Computed values

BaPbHf₂O₆ (Pm) by hybrid DFT (HSE06) → calculated smallest direct gap 5.271 eV
Na₃BrI₂ (P3̄m1), +3% (0001) biaxial strain by DFT-PBE → calculated smallest direct gap 3.400 eV